According to r2SCAN, the (010) surface plane of Al$_{2}$Ba$_{3}$Si$_{2}$ (space group Immm) (7.5 Å film) has a density of states within about 0.2 eV of the Fermi level of 0.679 states/eV per atom.